Calculated properties

BaAu2 (P6/mmm) by MS-B86bl → density of states within about 0.2 eV of the Fermi level 0.352 states/eV per atom
hafnium triselenide (P2$_{1}$/m) by r2SCAN+D3(BJ) → volume 23.6 Å³/atom